outdiffusion of atomic nitrogen at the silicon/titanium-terminated Ti5Si3(0001) surface, 2.1 N nm⁻², initial state: lowest-energy site 2.15–4.3 Å deep, final state: lowest-energy site ≤ 2.15 Å deep / r2SCAN+rVV10 on rescaled rev-vdW-DF2 geometries (remark: not checked against measurements; the slab may have a lower magnetic state) / overall electronic energy barrier (w/o ZPVE): 3.48 eV
α-AlF3(01-12) at the pentacoordinated surface site, ligand transfer F* + Si(CH3)3(NMe2) → NMe2* + SiF(CH3)3, which hands NMe2 to a top Al atom (originally bonded to 5 F), 1.92 nm² surface cell / RPBE//r2SCAN+rVV10 (remark: r2SCAN+rVV10 missed its lab check on barriers; the product has a lower form) / overall barrier including desorption (largest rise from any state to a later one): 1.85 eV
hydroxylated α-cristobalite SiO2(101) (single silanols, 4.9 OH/nm²), reaction O-Al(NMe2)2* + NH3 → O-Al(NH2)(NMe2)* + HNMe2 (co-reactant's ligand exchange; following O-H* + Al(NMe2)3 → O-Al(NMe2)2* + HNMe2; the grafted Al is bonded to one O and one OH of the surface), 1.63 nm² supercell / RPBE//r2SCAN+rVV10 (remark: r2SCAN+rVV10 missed its lab check on barriers; a higher saddle may lie on the way; the path ends above the lowest product, and the step's own rise may be far lower; the saddle covers only a later part of the step) / overall energy barrier including desorption (largest rise from any state to a subsequent one): 1.22 eV
in-diffusion of N at ferromagnetic Co(0001), θ_N = 4.2 nm⁻² (2 atoms/cell), least-bound atom, IS: lowest subsurface minimum at depth ≤ 2.15 Å, FS: lowest minimum at depth 2.15–4.3 Å, rest of the adlayer still adsorbed / RPBE on rescaled rev-vdW-DF2 geometries (remark: not checked against measurements) / overall electronic energy barrier (w/o ZPVE): 1.35 eV
hydroxylated α-Al2O3(0001), with 15.3 bridging OH per nm², reaction O-H* + CoCp(CO)2 → O-Co(CO)2* + CpH (first ligand exchange), 1.37 nm² cell / RPBE//r2SCAN+rVV10 (remark: r2SCAN+rVV10 missed its lab check on barriers; includes a rearrangement after desorption) / overall energy barrier including desorption (largest rise from any state to a later one): 3.20 eV
H/Ge(110) at a coverage of one H on every top-layer Ge atom, etch step (*Ge)(*GeH)2Ge• + Cl2(g) → (*Ge)(*GeH)2GeCl + Cl(g) (the dangling bond taking Cl from Cl2), 1.36 nm² surface cell / HSE06-D3(BJ)//r2SCAN+rVV10 (remark: this method missed its lab check on barriers; no saddle was found; other bonds change too; semilocal DFT tends to lower or remove radicals' barriers; the barrier from the intact adsorbed state is unknown) / overall energy barrier (largest increase from any state to a subsequent one, including desorption): 1.48 eV
θ-TaN(0001) terminated by a full layer of NH at the sites of the next N layer, reaction N-TaCl4* + H → N-TaCl3* + HCl (ligand's removal by a hydrogen atom; following N-H* + TaCl5 → N-TaCl4* + HCl; the grafted Ta is bonded to one N of the surface), 0.89 nm² surface cell / r2SCAN+rVV10 (remark: not checked against measurements; a structure isn't fully relaxed; its electronic state is in doubt) / overall energy barrier including desorption (largest rise from any state to a later one): 0.57 eV
amorphous HfO2 (6.7 OH/nm²), etch step *Hf + *OH + HF(g) + NH3(g) → *Hf-F + H2O(g) + NH3(g) (HF turning OH into H2O, with NH3 as the proton's relay), 1.19 nm² surface cell / rev-vdW-DF2//r2SCAN+rVV10 (remark: not checked against measurements; a better way to the gas may need less; a higher saddle may lie on the way; one patch of a glass that a learned potential made; the saddle covers only a later part of the step) / overall barrier including desorption (largest rise from any state to a later one): 1.85 eV
ScF3(100) surface at a six-coordinate site, ligand transfer F* + AlCl(CH3)2 → CH3* + AlFCl(CH3), which hands CH3 to a top Sc atom (originally bonded to 6 F), 1.62 nm² surface cell / ωB97M-V//r2SCAN+rVV10 (remark: r2SCAN+rVV10 missed its lab check on barriers; a higher saddle may lie on the way; a more strongly bound state lies off this path) / overall barrier including desorption (largest rise from any state to a later one): 3.02 eV
N penetration into NiSi(010) (Ni/Si termination), b < a < c setting, least strongly bound atom of a 5.2 nm⁻² N adlayer (3/cell), the rest staying adsorbed, lowest-energy surface site → lowest-energy site ≤ 2.15 Å deep / rev-vdW-DF2 (remark: not checked against measurements) / overall electronic energy barrier (w/o ZPVE): 2.42 eV / shift in activation energy due to zero-point vibrations: -0.03 eV / pre-exponential factor at 300 °C: 7.3e+12 s⁻¹
inward transport of atomic oxygen at the Mo3Si (110) facet terminated by silicon, weakest-bound atom of a 10.3 atoms/nm² O adlayer (7 per supercell), from its preferred adsorption site to its preferred subsurface site in the top 2.15 Å, others still adsorbed / BEEF-vdW on rescaled rev-vdW-DF2 geometries (remark: not checked against measurements) / overall electronic energy barrier (w/o ZPVE): 2.10 eV
Si(110), with one H on each top Si atom, etch step (*Si)(*SiH)2SiH → the surface without it + SiH2(g) (SiH2 leaving, with its neighbour's H), 1.25 nm² cell / RPBE//r2SCAN+rVV10 (remark: r2SCAN+rVV10 missed its lab check on barriers; a spin crossing wasn't calculated; for the first to leave a perfect terrace; the products lie above the transition state; the saddle covers only part of the step) / overall energy barrier (largest increase from any state to a subsequent one, including desorption): 4.64 eV
B penetration into RuAl(110) (Al/Ru termination), 1.3 B atoms/nm², from the lowest-energy site within 2.15 Å below the surface to the lowest-energy site at a depth of 2.15–4.3 Å / BEEF-vdW on rescaled rev-vdW-DF2 geometries (remark: not checked against measurements) / overall electronic energy barrier (w/o ZPVE): 1.33 eV
inward transport of atomic sulfur at the ZrSi2 (021) facet terminated by silicon, axes labelled so that c < a < b, coverage 1.6 nm⁻² S, lowest-energy site on the surface to lowest-energy site ≤ 2.58 Å below it / r2SCAN+rVV10 on rescaled rev-vdW-DF2 geometries (remark: not checked against measurements) / overall electronic energy barrier (w/o ZPVE): 4.96 eV
outward hopping of S atoms at the stepped (211) facet of Rh, 1.4 at./nm² of S, subsurface-to-surface migration between the most stable sites, starting depth up to 2.15 Å / rev-vdW-DF2 (remark: not checked against measurements; a host atom moved far off its site; the saddle leads to a state with a displaced host atom) / overall electronic energy barrier (w/o ZPVE): 0.23 eV
N migration toward the Al-terminated (110) face of Al3Ta from below, 1.4 N nm⁻², initial state: lowest-energy site 2.15–5 Å deep, final state: lowest-energy site ≤ 2.15 Å deep / BEEF-vdW on rescaled rev-vdW-DF2 geometries (remark: not checked against measurements) / overall electronic energy barrier (w/o ZPVE): 1.02 eV